crystal & case & method & remark & result \\
\hline
gaseous ScCl2(C2H4) & name: dichloro(ethylene)scandium & ωB97M-V//ωB97X-D3(BJ) & not checked against measurements & electron affinity (adiabatic) 1.98 eV \\
gaseous Si(tBu)Cl2 & name: (tert-butyl)dichlorosilicon & PBE0-D3(BJ)//ωB97X-D3(BJ) & this method's mean absolute error is over its lab check's limit & electron affinity (adiabatic) 2.10 eV \\
gaseous NC4H8 & name: the neutral radical of the pyrrolidino ligand & B2GP-PLYP-D3(BJ)//ωB97X-D3(BJ) & - & electron affinity (adiabatic) 0.53 eV \\
gaseous AlHMe2 & name: hydridodimethylaluminium (DMAH) & B2GP-PLYP-D3(BJ)//ωB97X-D3(BJ) & not checked against measurements; the ion is at best metastable & electron affinity (adiabatic) -0.04 eV; first VDE of the corresponding monoanion 0.64 eV \\
gaseous SOF2 & name: thionyl fluoride & B2GP-PLYP-D3(BJ)//ωB97X-D3(BJ) & - & electron affinity (adiabatic) 1.19 eV \\
gaseous AlMe2(NHMe) & name: dimethyl(methylamido)aluminium & CCSD(T)//ωB97X-D3(BJ) & not checked against measurements; the ion is at best metastable & electron affinity (adiabatic) -0.26 eV; first VDE of the corresponding monoanion 0.36 eV \\
gaseous Ir(PF3) & name: (trifluorophosphine)iridium & B2GP-PLYP-D3(BJ)//ωB97X-D3(BJ) & not checked against measurements; includes a large, rough spin-orbit shift; a ground state's spin is unsure & electron affinity (adiabatic) 1.44 eV; first VDE of the corresponding monoanion 1.65 eV \\
gaseous NbF2Cl & name: chlorodifluoroniobium & ωB97M-V//ωB97X-D3(BJ) & not checked against measurements; a ground state's spin is unsure & electron affinity (adiabatic) 1.29 eV; first VDE of the corresponding monoanion 1.81 eV \\
gaseous AlF2(NHMe2) & name: (dimethylamine)difluoroaluminium & ωB97M-V//ωB97X-D3(BJ) & not checked against measurements & EA_ad (anion is a loosely bound fragment complex) 1.15 eV \\
gaseous SiF3I & name: trifluoroiodosilane & r2SCAN-D4//ωB97X-D3(BJ) & not checked against measurements & electron affinity (adiabatic) 0.89 eV; first VDE of the corresponding monoanion 2.71 eV \\
gaseous CuI & name: copper monoiodide & CCSD(T)//ωB97X-D3(BJ) & not checked against measurements & electron affinity (adiabatic) 1.40 eV \\
gaseous SiH2MeCl & name: chloro(methyl)silane & ωB97M-V//ωB97X-D3(BJ) & the ion is at best metastable & electron affinity (adiabatic) -0.59 eV \\
gaseous ClO3 & name: chlorine trioxide & PBE0-D3(BJ)//ωB97X-D3(BJ) & this method's mean absolute error is over its lab check's limit & electron affinity (adiabatic) 3.89 eV \\
gaseous C2F6 & name: hexafluoroethane & r2SCAN-D4//ωB97X-D3(BJ) & not checked against measurements; the ion is at best metastable & adiabatic electron affinity EA_ad (pronounced bond stretching in the anion) -0.74 eV; vertical electron detachment energy of the strongly stretched anion 2.57 eV \\
gaseous Si(CH2Ph)Cl3 & name: (benzyl)trichlorosilane & ωB97M-V//ωB97X-D3(BJ) & - & electron affinity (adiabatic) 0.40 eV \\
gaseous O2CH & name: the neutral radical of the formato ligand & PBE0-D3(BJ)//ωB97X-D3(BJ) & this method's mean absolute error is over its lab check's limit & electron affinity (adiabatic) 3.33 eV \\
gaseous SnMe3(CH2Ph) & name: (benzyl)trimethyltin & PBE0-D3(BJ)//ωB97X-D3(BJ) & not checked against measurements; the ion is at best metastable & electron affinity (adiabatic) -0.32 eV; first VDE of the corresponding monoanion 0.82 eV \\
gaseous AlMeBr2 & name: dibromo(methyl)aluminium & PBE0-D3(BJ)//ωB97X-D3(BJ) & not checked against measurements & electron affinity (adiabatic) 1.06 eV; first VDE of the corresponding monoanion 2.13 eV \\
gaseous (CF3)2CHOH & name: hexafluoroisopropanol & CCSD(T)//ωB97X-D3(BJ) & not checked against measurements & AEA (anion rearranges) 0.19 eV; VDE of the anion after isomerisation 4.73 eV \\
gaseous InMe2(OMe2) & name: (dimethyl ether)dimethylindium & ωB97M-V//ωB97X-D3(BJ) & not checked against measurements & EA_ad (anion is a loosely bound fragment complex) 1.01 eV \\
gaseous CH3CHCHO & - & ωB97M-V//ωB97X-D3(BJ) & not checked against measurements & electron affinity (adiabatic) 1.52 eV \\
gaseous GaMe(NH2)2 & name: diamido(methyl)gallium & CCSD(T)//ωB97X-D3(BJ) & not checked against measurements; the ion is at best metastable & electron affinity (adiabatic) -0.29 eV; first VDE of the corresponding monoanion 0.35 eV \\
gaseous CoH(CO) & name: carbonylhydridocobalt & PBE0-D3(BJ)//ωB97X-D3(BJ) & not checked against measurements; the double hybrid and the other functionals disagree & electron affinity (adiabatic) 1.06 eV; first VDE of the corresponding monoanion 1.25 eV \\
gaseous CHFClBr & name: bromochlorofluoromethane & B2GP-PLYP-D3(BJ)//ωB97X-D3(BJ) & not checked against measurements & EA_ad (anion is a loosely bound fragment complex) 1.08 eV \\
gaseous CoCp(CO)(N2) & name: carbonyl(cyclopentadienyl)(dinitrogen)cobalt & r2SCAN-D4//ωB97X-D3(BJ) & not checked against measurements; the double hybrid and the other functionals disagree; a ground state's spin is unsure; the ion is at best metastable & electron affinity (adiabatic) 0.81 eV \\
gaseous C2F5CH2OH & name: 2,2,3,3,3-pentafluoro-1-propanol & PBE0-D3(BJ)//ωB97X-D3(BJ) & not checked against measurements & EA_ad (anion is a loosely bound fragment complex) 0.39 eV; vertical electron detachment energy of the weakly bound anionic fragment complex 4.37 eV \\
gaseous W(C2H4)(CO)5 & name: pentacarbonyl(ethylene)tungsten & ωB97M-V//ωB97X-D3(BJ) & not checked against measurements; the ion is at best metastable & electron affinity (adiabatic) 0.29 eV; first VDE of the corresponding monoanion 0.89 eV \\
gaseous Ni(CO) & name: carbonylnickel & ωB97M-V//ωB97X-D3(BJ) & not checked against measurements; may be wrong, to judge by measurements & electron affinity (adiabatic) 0.38 eV \\
gaseous [AlH3]2 & name: aluminium trihydride dimer & r2SCAN-D4//ωB97X-D3(BJ) & not checked against measurements & AEA (anion rearranges) 0.58 eV; VDE of the anion after isomerisation 2.45 eV \\
gaseous TiCp(OH)2 & name: (cyclopentadienyl)dihydroxotitanium & r2SCAN-D4//ωB97X-D3(BJ) & not checked against measurements; a ground state's spin is unsure & electron affinity (adiabatic) -0.01 eV; first VDE of the corresponding monoanion 0.60 eV \\
gaseous TiCpH & name: (cyclopentadienyl)hydridotitanium & B2GP-PLYP-D3(BJ)//ωB97X-D3(BJ) & not checked against measurements; a ground state's spin is unsure; more diffuse functions might bind the anion more & electron affinity (adiabatic) 0.21 eV; first VDE of the corresponding monoanion 0.22 eV \\
gaseous BCl(dmp) & name: chloro(3-dimethylaminopropyl)boron & ωB97M-V//ωB97X-D3(BJ) & not checked against measurements; the ion is at best metastable & EA_ad (anion is a loosely bound fragment complex) -0.25 eV \\